First-principles data

Si(111):H (1 H per top Si) + 5.2 HCl/nm², recoil ejection of SiCl3 from the surface, T = 0 K, supercell area 1.15 nm², outward normal recoil of the whole SiCl₃ species, with its Si atom 1.72 Å deeper than the topmost atom and 1 Si–Si bond to the surface / r2SCAN molecular dynamics (remark: this method missed its lab check on differences between elements' cohesive energies; the threshold for a recoil of one of its atoms alone could be quite different) / threshold recoil energy (at which the Si leaves as SiCl3(SiH2)): 5.79 eV